orthorhombic ordered In0.5Ga0.5Sb (space group Pmc21), lead incorporated on the indium sublattice, 1 in 8 by DFT-HSE06 (remark: doubtful: it includes the strain energy of another functional's geometry) → substitution energy 1.28 eV
VRh3 (space group Pm-3m), Cr substituting for V, 1 in 8 by DFT-PBEsol → substitution energy 1.30 eV
tetragonal Cs2SrCdAs2 (space group P-4m2), germanium incorporated on the arsenic sublattice, 1 in 16 by DFT-PBEsol → substitution energy 1.72 eV
Pd5BiSe (space group P4/mmm), Ge substituting for Bi, 1 in 4 by DFT-HSE06 (remark: doubtful: it includes the strain energy of another functional's geometry) → substitution energy -0.03 eV
rhombohedral KYIn2Cl6 (space group R3), cadmium incorporated on the indium sublattice (site 2 of 2), 1 in 6 by BEEF-vdW (remark: doubtful: it includes the strain energy of another functional's geometry) → substitution energy 1.22 eV
Mn3Ge (space group Pm-3m), Au substituting for Ge, 1 in 8 by PET-OMat-S (machine-learned potential) → substitution energy 1.46 eV
1T-HfTe2 (space group P-3m1), cadmium incorporated on the hafnium sublattice, 1 in 9 by rVV10 → substitution energy 2.44 eV
cubic In2Ge2O7 (space group Fd-3m), nickel incorporated on the indium sublattice, 1 in 8 by DFT-HSE06 → substitution energy 2.89 eV
cubic Pt3In7 (space group Im-3m), manganese incorporated on the platinum sublattice, 1 in 12 by r²SCAN+rVV10 → substitution energy 2.04 eV
ZrTi2NiSi4 (space group Pm), Hf substituting for Zr, 1 in 4 by PET-OMat-S (machine-learned potential) → substitution energy 0.21 eV
orthorhombic PdSe2 (space group Pbca), Zr substituting for Pd, 1 in 8 by MS1 (remark: doubtful: it includes the strain energy of another functional's geometry) → substitution energy -1.63 eV
monoclinic Ti3CuAl2 (space group P2/m), manganese incorporated on the copper sublattice, 1 in 4 by DFT-PBEsol → substitution energy 0.09 eV
tetragonal Ir4Zn3Si (space group I4/mmm), indium incorporated on the zinc sublattice (14-fold site), 1 in 12 by DFT-r2SCAN (remark: doubtful) → substitution energy 0.49 eV
monoclinic Ag4CdGe2S7 (space group Cc), selenium incorporated on the germanium sublattice (site 2 of 2), 1 in 4 by DFT-HSE06 → substitution energy 2.86 eV
orthorhombic Zr5SnGe2 (space group Fmmm), aluminum incorporated on the tin sublattice, 1 in 4 by DFT-r2SCAN → substitution energy 0.83 eV
trigonal ordered Cd0.5Hg0.5S (space group P3m1), bismuth incorporated on the sulfur sublattice (next to 4 Cd), 1 in 16 by DFT-HSE06 (remark: doubtful: it includes the strain energy of another functional's geometry) → substitution energy 3.20 eV
In5Ga2P5As2 (space group Imm2), Si substituting for As (next to 4 In), 1 in 4 by PET-OMAD-S+D3(BJ) (machine-learned potential) → substitution energy 1.29 eV
triclinic NbS3, cadmium incorporated on the niobium sublattice (site 1 of 2), 1 in 8 by rVV10 → substitution energy 2.90 eV
beta-Ge3N4, lithium incorporated on the germanium sublattice, 1 in 18 by MACE-MPA-0 (machine-learned potential) → substitution energy 3.39 eV
monoclinic Ca3La3Pd4 (space group C2), platinum incorporated on the palladium sublattice (site 1 of 3), 1 in 12 by DFT-r2SCAN → substitution energy -0.84 eV
monoclinic In2GaP3 (space group P21), lead incorporated on the indium sublattice (site 2 of 2), 1 in 8 by optB88-vdW (remark: doubtful: it includes the strain energy of another functional's geometry) → substitution energy 1.42 eV
cubic ScNbCo4 (space group F-43m), zinc incorporated on the cobalt sublattice, 1 in 16 by DFT-HSE06 → substitution energy -0.57 eV
monoclinic WMo3Se6Te2 (space group Cm), bismuth incorporated on the selenium sublattice (site 1 of 3), 1 in 12 by DFT-HSE06 (remark: doubtful: it includes the strain energy of another functional's geometry) → substitution energy 2.29 eV
tetragonal Ta7Mo (space group P4/mmm), hafnium incorporated on the molybdenum sublattice, 1 in 4 by r²SCAN+SOC (remark: doubtful: it includes the strain energy of another functional's geometry) → substitution energy 0.57 eV